First-principles data

PBEsol predicts that RbBrCl2 [R-3m] (+2% biaxial strain in the (0001) plane, other dimensions held) has an average electron effective mass of 0.97 m_0.
LDA predicts that KRb5Cu2Br4 [C2/m] has an average electron effective mass of 0.63 m_0.
HSEsol predicts that caesium bismuth telluride (CsBi4Te6) [C2/m] (-1% biaxial strain in the (100) plane) has an average electron effective mass of 0.21 m_0.
TASK predicts that XeF4 [I4/m] (remark: doubtful) has an average electron effective mass of 3.17 m_0.
optB88-vdW predicts that Mo4Te5S3 [Cm] has an average electron effective mass of 0.68 m_0.
PBEsol gives AgCa2GaTe4 [I-42m] an average electron effective mass of 0.18 m_0.
mBJ gives Ga2Al4P5As [Cm] (+3% biaxial strain in the (001) plane, other dimensions held) an average electron effective mass of 0.43 m_0.
HSE06 gives CsInS2 [R-3m] an average electron effective mass of 0.23 m_0.